Computed values

normal Si–Si bond plus 2 extra F atoms near the interface of SiO2 with Si0.5Ge0.5(001) pseudomorphically strained to Si, 1.6 Å into the Si0.5Ge0.5 from interface 1 by DFT (r2SCAN) (remark: one site in one model; not checked against measurements) -> binding energy of 2 F relative to free atoms (positive = bound), in charge state +1 before and after 10.14 eV